Computed values

otherwise H-terminated Si(110), reaction SiH4(g) → SiH3* + H* (dissociative adsorption) at two top atoms that surface each other across a trough (bare Si and bare Si), A = 1.25 nm² per surface cell
functional: RPBE//r²SCAN+rVV10
remark: r2SCAN+rVV10 missed its lab check on barriers; a barrierless path may exist
activation barrier (from the adsorbed state): 0.27 eV
transition-state energy (relative to the separated reactants): 0.36 eV
reverse barrier: 2.21 eV
overall barrier (largest rise from any state to a later one): 0.36 eV

methylated a-SiO$_{2}$ representing SiOCH, with surface densities of 2.8 nm⁻² for Si-CH$_{3}$ and 1.4 nm⁻² for OH, reaction O-H* + Ru(EtCp)(dmpd) → O-Ru(dmpd)* + EtCpH (Ru(EtCp)(dmpd) = (2,4-dimethylpentadienyl)(ethylcyclopentadienyl)ruthenium), A = 1.45 nm² per cell
functional: r²SCAN+rVV10
remark: this method missed its lab check on barriers; one patch of a glass that a learned potential made; the slab may have a lower form
activation barrier (from the adsorbed state): 1.83 eV
transition-state energy (relative to the separated reactants): 0.87 eV